First-principles data

When Sr<sub>3</sub>Rh<sub>3</sub>P (C2/m, no. 12) is calculated with r²SCAN, the ρλ along the worst axis is 42.9 ×10⁻¹⁶ Ω m².
When Cu<sub>3</sub>Ga (P6<sub>3</sub>/mmc, no. 194) is calculated with r²SCAN, the ρλ along the worst axis is 8.98 ×10⁻¹⁶ Ω m².
We ran r²SCAN on Mn<sub>3</sub>NiAs<sub>4</sub> (P2/m, no. 10) and found that its ρλ along the worst axis is 13.4 ×10⁻¹⁶ Ω m² and its spin polarisation of the current is 55 %.
When Fe<sub>2</sub>Rh (P4/mmm, no. 123) is calculated with r²SCAN, the ρλ along the worst axis is 19.6 ×10⁻¹⁶ Ω m² and the spin polarisation of the current is 80 %.
We ran r²SCAN on Sc5ZrIn4 (P4/mmm) and found that its ρλ along the worst axis is 62.5 ×10⁻¹⁶ Ω m² and its spin polarisation of the current is -13 %.
When YRu<sub>2</sub>Ge<sub>3</sub> (Cmcm, no. 63) is calculated with r²SCAN, the ρλ along the worst axis is 33.2 ×10⁻¹⁶ Ω m².
We ran r²SCAN on TiMn<sub>2</sub>GaC<sub>2</sub> (P6<sub>3</sub>/mmc, no. 194) and found that its ρλ along the worst axis is 55.3 ×10⁻¹⁶ Ω m².
We ran r²SCAN on La<sub>2</sub>PtSi (Amm2, no. 38) and found that its ρλ along the worst axis is 45.5 ×10⁻¹⁶ Ω m².
We ran r²SCAN on TaRhGe (P-6m2, no. 187) and found that its ρλ along the worst axis is 37.2 ×10⁻¹⁶ Ω m².
We ran r²SCAN on FeCo<sub>6</sub>Rh (Amm2, no. 38) and found that its ρλ along the worst axis is 9.93 ×10⁻¹⁶ Ω m² and its spin polarisation of the current is 53 %.
We ran r²SCAN on SrAu<sub>2</sub>Ga (Pnma, no. 62) and found that its ρλ along the worst axis is 59.9 ×10⁻¹⁶ Ω m².
When V<sub>2</sub>CuSn (P4/mmm, no. 123) is calculated with r²SCAN, the ρλ along the worst axis is 19.9 ×10⁻¹⁶ Ω m².